* SrCaBi6 [P4/mmm], Ge substituting for Bi (next to 8 Bi and 4 Sr), 1 in 24: HSE06 (remark: doubtful: it includes the strain energy of another functional's geometry) ΔE_sub 0.54 eV